{"formula": "Ta(CH3NCH2)(N(CH3)2) adsorption on Si-terminated TaSi2(10-12)", "xc": "rev-vdW-DF2", "remark": "this method missed its lab check", "formation energy (against Ta(s), CH4(g), NH3(g) and H2(g)) [eV]": 1.94}
{"formula": "InMe3 adsorbed on α-quartz SiO2(0001) with 9.7 geminal silanols per nm²", "case": "coverage 0.70 per nm², intact", "xc": "r2SCAN+rVV10", "net Bader charge on the adsorbate [e]": 0.00, "vacuum level shift on adsorption [eV]": 0.01}